{"formula": "vacuum-separated Hf0.5Zr0.5O2 (100) slab containing 8 cation planes and constructed from the tetragonal structure (space group P42/nmc)", "case": "indexed on a 3.6 × 3.6 × 5.2 Å cell, Hf and Zr in alternate planes, bare", "xc": "r2SCAN+rVV10", "remark": "not checked against measurements; it may have no barrier to the lower form; only metastable", "surface stress component parallel to the 5.18 Å lattice vector (positive = tensile) [N/m]": 1.56, "surface stress f_⊥ (perpendicular to the 5.18 Å cell edge, positive for tension) [N/m]": 8.83, "absolute shear surface stress along the 5.18 Å lattice vector [N/m]": 0.10}